DFT results

## low quartz (silica), complex formed by Al at the Si position and B at the Si position, lowest-energy structure taken separately for each charge
DD-r²SCAN results
remark: not checked against measurements
Ω_rel for q = -1 with EF at the valence-band maximum: -1.3 Å³
relaxation volume for q = -1, EF at the CBM: -22.0 Å³

## cubic aluminum arsenide, Te at the As position, lowest-energy structure taken separately for each charge
HSE06 hybrid DFT results
remark: not checked against measurements
Ω_rel for q = +1 with EF at the valence-band maximum: 11.2 Å³
relaxation volume for q = +1, EF at the CBM: 7.8 Å³
sensitivity of the defect formation energy to biaxial tensile strain in the (001) plane, charge state +1, electron chemical potential at the VBM: -56 meV/%
first derivative of the defect formation energy with respect to tensile strain, [110] uniaxial stress, q = +1, Fermi level pinned at the top of the valence band: -27 meV/%

## zinc-blende GaAs (F-43m), Ga on As's site next to Te on As's site, in its lowest form at each charge
HSE06 hybrid DFT results
remark: the spin is unsure
Ω_rel for q = +1 with EF at the valence-band maximum: 21.9 Å³
relaxation volume for q = +1, EF at the CBM: 40.7 Å³
lower bound over defect orientations of the formation energy change per unit tensile biaxial strain in the (001) plane, charge +1, Fermi level at VBM: -126 meV/%
max. slope of formation energy vs. (001) biaxial tensile strain across orientational variants of the defect, q = +1, EF = VBM: -89 meV/%
lowest slope of formation energy vs. tensile strain among defect orientations, uniaxial stress along [110], charge +1, Fermi level at the valence band maximum: -82 meV/%
formation energy change per unit tensile strain under [110] uniaxial stress, highest value over orientations, q = +1, EF at the valence band maximum: -5 meV/%

## 4H-silicon carbide (P6_3mc, #186), complex formed by Mg at the Si position and N at the C position, lowest-energy structure taken separately for each charge
HSE06 hybrid DFT results
remark: not checked against measurements
Ω_rel for q = +1 with EF at the valence-band maximum: 4.3 Å³
relaxation volume for q = +1, EF at the CBM: 4.7 Å³
sensitivity of the defect formation energy to biaxial tensile strain in the (001) plane, charge state +1, electron chemical potential at the VBM: -190 meV/%
lowest slope of formation energy vs. tensile strain among defect orientations, uniaxial stress along [100], charge +1, Fermi level at the valence band maximum: -100 meV/%
formation energy change per unit tensile strain under [100] uniaxial stress, highest value over orientations, q = +1, EF at the valence band maximum: -26 meV/%